Simulation summary

| compound | space group | system | method | result |
|---|---|---|---|---|
| ordered RhAl1.5In1.5 | Pmc21, #26 | - | r2SCAN | mean density of states in a window of roughly ±0.4 eV centred on EF 0.331 states/eV per atom |
| MoN | P63/mmc, #194 | gallium-for-molybdenum substitution (site 1 of 2), 1 in every 16 substituted | vdW-DF3-opt1 | mean density of states in a window of roughly ±0.4 eV centred on EF 0.401 states/eV per atom |
| Au2Nb9Pd25 | Immm, #71 | middle pair | HSE12s | mean density of states in a window of roughly ±0.4 eV centred on EF 0.405 states/eV per atom |
| CaSc2Zr3N6 | P-1 | - | vdW-DF3-opt2 | mean density of states in a window of roughly ±0.4 eV centred on EF 0.206 states/eV per atom |
| Ag2Cu3Pt | Pmmm, #47 | lithium-for-silver substitution, 1 in every 12 substituted | r²SCAN+D3(BJ) | mean density of states in a window of roughly ±0.4 eV centred on EF 0.319 states/eV per atom |
| FePtRh2 | P4/mmm, #123 | neutral platinum-site vacancy, 32-atom simulation cell | r²SCAN+rVV10 | mean density of states in a window of roughly ±0.4 eV centred on EF 0.793 states/eV per atom; near-EF spin polarization 0.97 %; total spin moment ms of the cell 34.76 μ_B; largest local spin magnetic moment μ_spin 3.436 μ_B |
| MgRh4TiZn2 | P4/mmm, #123 | neutral zinc-site vacancy (site 2 of 2), 32-atom simulation cell | r²SCAN+SOC | mean density of states in a window of roughly ±0.4 eV centred on EF 0.464 states/eV per atom |
| D022 Al3V | I4/mmm, #139 | platinum-for-aluminum substitution (site 1 of 2), 1 in every 27 substituted | vdW-DF3-opt2 | mean density of states in a window of roughly ±0.4 eV centred on EF 0.463 states/eV per atom |